β-Ga2O3 [C2/m], Li_Ga, charge 0, spin 1, on the Ga site with 4 O at a mean 1.84 Å, about C1 symmetry, nucleus: O with 3 Ga at 1.85 to 1.93 Å, 2.72 Å from the atom with the most spin / PBEsol on HSE06 geometries / Fermi contact hyperfine coupling a_iso of ¹⁷O: -2.52 MHz / A_dip(¹⁷O) (A∥ = A_iso + 2A_dip): -5.87 MHz / ¹⁷O quadrupole coupling constant: 5.33 MHz / Voronoi spin population of the atom: 0.078 electrons
the first transition state in the aqueous cleavage of the Si-N bond of Si(OH)3-NHSiH3 (a cluster model of silicon nitride) by H3PO4, 6 further explicit waters, etchant at 1 mol/L, associative path; at this point: Si-O forms / ωB97M-V/SMD//B3LYP-D4 / Wiberg bond index (WBI) for the Si-N bond to the departing group: 0.52 / IAO partial charge of the central Si: 1.86 e / leaving-nitrogen IAO charge: -0.95 e / Wiberg bond index of the forming Si–O bond: 0.21
the reaction 1/2 [NiCl2]2(g) + 5/2 SiH4(g) → NiSi2(s) + 1/2 SiCl4(g) + 5 H2(g) / r2SCAN+rVV10//rev-vdW-DF2 (remark: this method missed its lab check, putting depositions too far uphill) / ΔE_elec of reaction: -3.61 eV / Δ_rG at 200 °C, p_i = 1 bar for every gas: -4.69 eV / Δ_rG at 300 °C, p_i = 1 bar for every gas: -4.88 eV / Δ_rG at 400 °C, p_i = 1 bar for every gas: -5.09 eV
amorphous In-Ga mixed oxide with a molar In-to-Ga ratio of 1:2, O atom (bonded to 2 In and 1 Ga; 2.59 Å from the defect) at an O vacancy (charge +2; the missing O was bonded to 2 In and 2 Ga; nearest metals In at 2.0 Å, Ga at 2.3 Å, Ga at 2.4 Å, In at 2.5 Å and In at 3.5 Å) / r²SCAN (remark: such values missed their lab check; a learned potential made the glass) / C_Q (e²qQ/h) of ¹⁷O: 6.06 MHz / asymmetry η_Q of the quadrupole coupling tensor: 0.27